Ti4NiRh (P4/mmm) | r2SCAN | elastic shear modulus: 74.8 GPa | Young's modulus E: 195 GPa | Poisson's ratio σ: 0.30 | density: 6.58 g/cm³ | bulk modulus B: 161 GPa | elastic anisotropy (universal index): 0.17
SrRh2P2 (No. 139) | r2SCAN | elastic shear modulus: 41.0 GPa | Young's modulus E: 108 GPa | Poisson's ratio σ: 0.31 | density: 6.40 g/cm³ | bulk modulus B: 89.9 GPa | elastic anisotropy (universal index): 1.9
ordered Ti2Ga2.5Al0.5 (No. 83) | r2SCAN | elastic shear modulus: 81.6 GPa | Young's modulus E: 199 GPa | Poisson's ratio σ: 0.22 | density: 6.10 g/cm³ | bulk modulus B: 120 GPa | elastic anisotropy (universal index): 0.29
MgInGaS4 (No. 82) | r2SCAN | elastic shear modulus: 20.7 GPa | Young's modulus E: 52.6 GPa | Poisson's ratio σ: 0.27 | density: 3.39 g/cm³ | bulk modulus B: 38.6 GPa | elastic anisotropy (universal index): 1.3
Ag2CuRhO4 (No. 10) | r2SCAN | elastic shear modulus: 38.4 GPa | Young's modulus E: 106 GPa | Poisson's ratio σ: 0.39 | density: 7.57 g/cm³ | bulk modulus B: 149 GPa | elastic anisotropy (universal index): 4.9
RuTeSe (No. 14) | r2SCAN | elastic shear modulus: 80.7 GPa | Young's modulus E: 199 GPa | Poisson's ratio σ: 0.24 | density: 8.21 g/cm³ | bulk modulus B: 125 GPa | elastic anisotropy (universal index): 0.41
CuHg2GaTe4 (I-42m) | r²SCAN+rVV10 | elastic shear modulus: 18.4 GPa | Young's modulus E: 49.1 GPa | Poisson's ratio σ: 0.33 | density: 7.08 g/cm³ | bulk modulus B: 49.3 GPa | elastic anisotropy (universal index): 0.84
Zn3Ti2O7 (No. 36) | r2SCAN | elastic shear modulus: 76.9 GPa | Young's modulus E: 200 GPa | Poisson's ratio σ: 0.30 | density: 5.49 g/cm³ | bulk modulus B: 169 GPa | elastic anisotropy (universal index): 0.14